Calculated properties

The (101) surface of θ-Al2Cu in I4/mcm (7.5 Å film) was studied in PBEsol, where its work function Φ equals 4.52 eV.
The (010) surface of CoCuGaAs in Pmn21 (11.5 Å film) was studied in PBE, where its surface energy equals 1.48 J m-2.
Within PBEsol, In2GaAl2As5 in R3m is found to have a formation energy from the elements of -0.29 eV atom⁻¹.
Within PBEsol, the (11-20) surface of HgMg3S2Te2 in P3m1 (6.5 Å film) is found to have a surface energy of 0.33 J m-2.
FePtAs in #189 was studied in PBE, where its V/N equals 15.0 Å^3/atom.
Mo3ReS4Te4 in #6 was studied in PBEsol (remark: doubtful: it includes the strain energy of another functional's geometry), where its formation energy from the elements equals -0.51 eV atom⁻¹.
A (11-20) slab of Zr2CSn MAX phase (thickness t = 6.8 Å) was studied in PBE, where its work function Φ equals 3.29 eV.
Within PBE, a neutral Cu-site vacancy (site 4 of 4) in InCu7O4 in #10 (24-atom supercell, referenced to the pure elements) is found to have a defect formation enthalpy ΔHf of -0.02 eV.
A (10-10) film of PtPb (about 11 Å thick, with Sn for the outermost Pb) was studied in PBEsol (remark: doubtful: the k-mesh, or the interpolation on it, may be too coarse), where its DOS within ~0.2 eV of EF equals 0.559 states/eV per atom.
Within PBEsol, a thin film exposing the (110) face of cobalt metal (about 9 Å thick, with iron in place of the outermost cobalt) is found to have a work function Φ of 4.10 eV.
As incorporated on the S sublattice (site 5 of 5) in Sn3S5Se in #156 (1/20 substitution) was studied in PET-OMat-S+D3(BJ) (machine-learned potential), where its substitutional energy equals 1.84 eV.
A (11-20) slab of 2H-LiNbS2 (thickness t = 8.4 Å) was studied in PBEsol (remark: doubtful: it includes the strain energy of another functional's geometry), where its surface energy equals 1.71 J m-2.
A thin film exposing the (010) face of CrMnAs2 (approximately 12 Å thick, indexed in the ordered unit cell, with V on the outermost Cr sites) was studied in PBEsol, where its mean distance to the closest neighbouring atom equals 2.352 angstrom, its z_max − z_min of the atomic positions equals 11.30 angstrom and its dNN between a substituted site and the rest of the film equals 2.325 angstrom.
A thin film exposing the (101) face of PtPd (t_film ≈ 14 Å, surface ∥ parent {111}_cubic) was studied in PBE, where its work function Φ equals 5.46 eV.
Fe incorporated on the Mo sublattice in molybdenite (molybdenum(IV) sulfide) in #194 (1-in-8 doping, with +2.4% equibiaxial strain parallel to (0001)) was studied in PBE+D3(BJ), where its cell parameter a equals 3.224 angstrom, its lattice parameter c equals 11.90 angstrom, its mean distance between the dopant and its 6 nearest neighbours equals 2.346 angstrom and its volumetric strain based on volume per atom equals -0.594 %.
A neutral P-site vacancy in Al2PAs in #160 (supercell size: 28 atoms) was studied in TPSS, where its theoretical maximum bandgap in the neighbourhood of the Fermi energy equals 0.977 eV and its theoretical energy gap between occupied and unoccupied states equals 0.000 eV.
In2Ga2P3As in #25 was studied in r2SCAN (remark: doubtful), where its one-third of the trace of the high-frequency dielectric tensor equals 10.25 and its long-wavelength index of refraction (isotropic average) equals 3.202.
A (11-20) slab of CdHgTe2 in #156 (thickness t = 6.8 Å) was studied in optB88-vdW (remark: doubtful: it includes the strain energy of another functional's geometry), where its surface energy equals 0.25 J m-2.
The (010) surface of Cd3SSeTe in Cm (8.8 Å film) was studied in LDA, where its CBM depth below vacuum equals 4.59 eV.
Within PBE, a (110) slab of ScVMnCo in #99 (thickness t = 4.1 Å) (remark: doubtful) is found to have a DOS within ~0.2 eV of EF of 1.048 states/eV per atom.
Within PBE, Nb2C in P-3m1 is found to have a cell parameter a of 3.136 angstrom, a lattice parameter c of 4.986 angstrom, a crystal density of 7.738 g cm⁻³, a mean distance to the closest neighbouring atom of 2.197 angstrom and a minimum interatomic distance of 2.197 angstrom. Experiment gives it a = 3.122, c = 4.964 Å (Mo2C type) and a density of 7.85 g/cm³ (Mo2C type, x-ray).
Hf3S4Se2 in #12 was studied in PET-MAD-S 1.6+D3(BJ) (machine-learned potential), where its formation energy from the elements equals -1.78 eV atom⁻¹.
Nb substituting for Ti in ZrTiO4 in C2/m (1 in 6) was studied in PBE (remark: doubtful: it includes the strain energy of another functional's geometry), where its substitutional energy equals 1.72 eV.
Within PBE, the (11-20) surface of InBPSb in P3m1 (7.9 Å film) is found to have a theoretical lowest direct band-gap energy E_dir of 1.024 eV.
Within PET-OMat-S (machine-learned potential), VSnO4 in #65 is found to have a V/N of 11.5 Å^3/atom.
A thin film exposing the (001) face of lead sulphide (~12 Å thick) was studied in rev-vdW-DF2, where its theoretical energy band gap equals 1.28 eV.
Within PBE+D3(BJ), a two-dimensional crystal of CaCdCl4 in #12 (number of layers: 2) is found to have a CBM depth below vacuum of 4.05 eV.
A sheet of 10H-PbI2 in P3m1 (3 layers) was studied in PBEsol, where its CBM depth below vacuum equals 4.02 eV.
A (100) slab of FeTeS in #31 (thickness t = 9.0 Å) was studied in SevenNet-l3i5 (machine-learned potential), where its surface energy equals 0.64 J m-2.
Within PW91, a (10-11) slab of AgAl in #166 (thickness t = 10.2 Å) is found to have a work function Φ of 3.83 eV.
A (010) slab of tantalum(V) oxide in #59 (thickness t = 19.5 Å) was studied in PBEsol, where its E_vac − E_VBM equals 5.64 eV.
Within WC, a (11-20) slab of Sn2GeSeTe2 in #156 (thickness t = 6.5 Å) is found to have a CBM depth below vacuum of 4.05 eV.